Within DFT-HSE06, LaLuW3O12 (Cc) (remark: doubtful: it includes the strain energy of another functional's geometry) is found to have a ΔH_mix relative to La2W3O12 (C2/c) and Lu2W3O12 (C2/c) of 9.412 meV/atom.